Crystal & Case & Theory & Remark & Result \\
\hline
gaseous AlH2Br & name: bromodihydridoaluminium & ωB97X-D3(BJ) & - & distance from the aluminum centre to a ligand hydrogen atom 1.572 Å; distance between Al and Br 2.250 Å; bromine–aluminum–hydrogen angle 118 °; ∠H–Al–H 125 ° \\
the reaction Al(C2H5)2* + TiI4* → Al(C2H5)2I* + TiI3* on Al-terminated Al3Ti(110) & - & RPBE//rev-vdW-DF2 & this method puts whole depositions too far uphill & reaction energy at infinite separation of the adsorbed species 0.03 eV \\